Task: estimate the r²SCAN+rVV10//rev-vdW-DF2 result for the surface reaction *HF → *F + *H on the Ru(0001) surface already carrying 9.8 fluorine atoms per nm² (lateral cell area: 1.02 nm²) (remark: the same calculation in rev-vdW-DF2 missed its lab check on clean surfaces' barriers; the barrier may be too high, as the path starts above the reactants' lowest state; the layer rearranges into a higher form than its reference, and a lower one may exist; it binds differently on the clean surface).
Answer: change in apparent activation energy relative to the clean surface, both measured from the gas phase 0.79 eV

Task: estimate the rev-vdW-DF2 result for the reaction MoCp(CO)2(NO)* → MoCp(CO)2* + NO* on Mo(110) precovered with 1.7 (Cp) per nm² (1.75 nm² cell) (remark: this method missed its lab check on clean surfaces' barriers; the barrier may be too high, as the path starts above the reactants' lowest state; the clean surface's value is doubtful).
Answer: change in apparent activation energy relative to the clean surface, both measured from the gas phase -0.01 eV